Computed values

- rhombohedral ordered Cd0.6Zn0.4Se0.2Te0.8 in R3m, (11-20) face, film thickness 4.4 Å: PET-MAD-S 1.6 (machine-learned potential) surface energy per unit area 0.3 J/m²
- Ga4AlN2As3 in R3m, (11-20) surface, 7.3 Å film: PET-OMAD-S (machine-learned potential) surface energy per unit area 0.2 J/m²
- tetragonal Mg5Zn in P4/mmm, (110) face, film thickness 4.5 Å: HSE06 (remark: doubtful: it includes the strain energy of another functional's geometry) surface energy per unit area 0.7 J/m²
- cubic CuZnBi in F-43m, (110) face, film thickness 6.6 Å: HISS (remark: doubtful: it includes the strain energy of another functional's geometry) surface energy per unit area 0.5 J/m²
- hexagonal La2RhPtP2 in P-6m2, (11-20) face, film thickness 8.3 Å: GAM (remark: doubtful: it includes the strain energy of another functional's geometry) surface energy per unit area 1.0 J/m²
- CsRbCd2P2 in P-3m1, (11-20) surface, 6.6 Å film: r2SCAN surface energy per unit area 0.5 J/m²
- Nb2O3 in C2/c, (100) surface, 8.2 Å film: r2SCAN+D3(BJ)-ATM (remark: doubtful: it includes the strain energy of another functional's geometry) surface energy per unit area 1.6 J/m²
- orthorhombic Li9BiSb2 in Immm, (001) face, film thickness 6.9 Å: HSE06 surface energy per unit area 0.6 J/m²
- fergusonite gadolinium orthotantalate in C2/c, (110) face, film thickness 9.6 Å: r2SCAN surface energy per unit area 1.2 J/m²
- cubic VAl12 in Im-3, (001) face, film thickness 7.5 Å: LDA (remark: doubtful: it includes the strain energy of another functional's geometry) surface energy per unit area 1.3 J/m²
- tetragonal PtAl4Ge in P4/mmm, (101) face, film thickness 6.9 Å: LDA (remark: doubtful: it includes the strain energy of another functional's geometry) surface energy per unit area 1.0 J/m²
- HgGa2Se2 in C2/m, (010) surface, 3.7 Å film: LDA (remark: doubtful: it includes the strain energy of another functional's geometry) surface energy per unit area 0.6 J/m²
- orthorhombic HfCoSi2 in Cmcm, (100) face, film thickness 9.3 Å: HSE06 (remark: doubtful: it includes the strain energy of another functional's geometry) surface energy per unit area 2.1 J/m²
- orthorhombic NbRu3Ni2Al4 in Amm2, (010) face, film thickness 6.3 Å: SevenNet-0 (machine-learned potential) surface energy per unit area 1.7 J/m²
- tetragonal Sc2CuGa2 in P4/mbm, (100) face, film thickness 12.9 Å: MS1 (remark: doubtful: it includes the strain energy of another functional's geometry) surface energy per unit area 1.6 J/m²
- CaAlSiH in P3m1, (11-20) surface, 8.2 Å film: AM05 surface energy per unit area 1.0 J/m²
- monoclinic BaPbHgO2Br2 in Cm, (010) face, film thickness 10.3 Å: r2SCAN+rVV10 surface energy per unit area 0.5 J/m²
- hexagonal lutetium oxyselenide in P63/mmc, (11-20) face, film thickness 5.6 Å: PBEsol surface energy per unit area 1.2 J/m²
- tetragonal RuPtNi3Al5 in P4mm, (110) face, film thickness 8.4 Å: vdW-DF2 (remark: doubtful: it includes the strain energy of another functional's geometry) surface energy per unit area 1.1 J/m²
- tetragonal YHfSb in P4/nmm, (001) face, film thickness 8.1 Å: PET-OMat-S (machine-learned potential) surface energy per unit area 0.7 J/m²
- rhombohedral Ti3CrN4 in R-3m, (11-20) face, film thickness 4.5 Å: PBEsol surface energy per unit area 3.0 J/m²
- tetragonal ScSbSe in P4/nmm, (110) face, film thickness 5.4 Å: r2SCAN+rVV10 surface energy per unit area 0.6 J/m²
- tetragonal ScHfAg4 in P4/mmm, (101) face, film thickness 13.0 Å: PET-OMAD-S (machine-learned potential) surface energy per unit area 1.8 J/m²
- hexagonal PtAu in P63/mmc, (10-10) face, film thickness 12.1 Å: EAM (force field) surface energy per unit area 1.4 J/m²